Computed values

huntite-type yttrium gallium borate by a fit to the RPA's screening (on r2SCAN's bands) => inverse range of the screening 1.48 Å⁻¹
thallium metaphosphate [P-42₁c, tetragonal] by a fit to the RPA's screening (on r2SCAN's bands) => inverse range of the screening 1.28 Å⁻¹
SrAlSiN₃ [P2₁, monoclinic] by a fit to the RPA's screening (on r2SCAN's bands) => inverse range of the screening 1.41 Å⁻¹
ZnGeSbAs [Cc, monoclinic] by a fit to the RPA's screening (on r2SCAN's bands) => inverse range of the screening 1.18 Å⁻¹
ordered BeGe₀.₅Si₀.₅P₂ [I-4, tetragonal] by a fit to the RPA's screening (on r2SCAN's bands) => inverse range of the screening 1.27 Å⁻¹
K₂BiCl₅ [Pnma, orthorhombic] by a fit to the RPA's screening (on r2SCAN's bands) => inverse range of the screening 1.24 Å⁻¹
NaInSi₂O₆ pyroxene by a fit to the RPA's screening (on r2SCAN's bands) => inverse range of the screening 1.41 Å⁻¹
zinc germanate [Pnma, orthorhombic] by a fit to the RPA's screening (on r2SCAN's bands) => inverse range of the screening 1.37 Å⁻¹
beta-gallium(II) sulfide by a fit to the RPA's screening (on r2SCAN's bands) => inverse range of the screening 1.24 Å⁻¹
beta-magnesium pyrovanadate by a fit to the RPA's screening (on r2SCAN's bands) => inverse range of the screening 1.35 Å⁻¹
ScInS₃ [Cmc2₁, orthorhombic] by a fit to the RPA's screening (on r2SCAN's bands) => inverse range of the screening 1.24 Å⁻¹
CdZn₂Te₃ [Imm2, orthorhombic] by a fit to the RPA's screening (on r2SCAN's bands) => inverse range of the screening 1.15 Å⁻¹